Simulation summary

crystal; method; remark; energy of the surface-bond-breaking configuration relative to the lowest-energy intact configuration [eV]
molybdenum cluster containing 5 atoms on alpha-cristobalite SiO₂(101), single silanol density 4.9 per nm²; r2SCAN+rVV10; "this method missed its lab check; reactions weren't searched for, so a lower one may exist"; -1.98
Rh_2 on Si(111):CH₃, one CH₃ per outermost Si atom; r2SCAN+rVV10; "this method missed its lab check; reactions weren't searched for, so a lower one may exist"; -4.03
a 4-atom Rh cluster on TiN(111), with a full layer of O in the places of the next N, and H on one O in three; r2SCAN+rVV10; "an idealized termination; this method missed its lab check; reactions weren't searched for, so a lower one may exist"; -2.13